First-principles data

At the r2SCAN on HSE06 geometries level, zirconium at an interstitial site (Zrᵢ) in c-elemental silicon (charge 0, spin 1, about C3v symmetry, nucleus: Si with 4 Si at 2.35 to 2.36 Å, 5.96 Å from the atom with the most spin, mean of 6 alike) (remark: the ground state is unsure; not fully relaxed; the isotropic part lacks core polarization) shows a Si-29 contact hyperfine constant of -6.41 MHz and an axial spin-dipolar term b of the ²⁹Si A-tensor (A∥ = a_iso + 2b) of -0.45 MHz.
According to r2SCAN on HSE06 geometries, the titanium-vacancy pair (Ti_Si–Vac_C) in 4H-carborundum in P6₃mc (4H polytype, charge +1, spin 1/2, on the hexagonal site of C and the quasi-cubic site of Si, about Cs symmetry, nucleus: Si with 3 C at 1.86 to 1.87 Å, 2.82 Å from the atom with the most spin) (remark: the isotropic part lacks core polarization) has a Si-29 contact hyperfine constant of -111 MHz and an axial spin-dipolar term b of the ²⁹Si A-tensor (A∥ = a_iso + 2b) of -23.2 MHz.
At the PBEsol on HSE06 geometries level, P on Si's site next to interstitial H in beta-Si3N4 in P63/m (charge -1, spin 1/2, about C1 symmetry, nucleus: Si with 4 N at 1.73 to 1.75 Å, 2.91 Å from the atom with the most spin) (remark: this charge is never the stable one; the isotropic part lacks core polarization) shows a Si-29 contact hyperfine constant of -32.9 MHz and an axial spin-dipolar term b of the ²⁹Si A-tensor (A∥ = a_iso + 2b) of -2.07 MHz.
According to PBEsol on HSE06 geometries, the carbon-magnesium pair (C_O–Mg_Si) in quartz (silicon(IV) oxide) in P3₂21 (charge 0, spin 1, about C1 symmetry, nucleus: Si with 4 O at 1.59 to 1.69 Å, 2.75 Å from the atom with the most spin) (remark: the ground state is unsure; the isotropic part lacks core polarization) has a Si-29 contact hyperfine constant of -28.1 MHz and an axial spin-dipolar term b of the ²⁹Si A-tensor (A∥ = a_iso + 2b) of -1.95 MHz.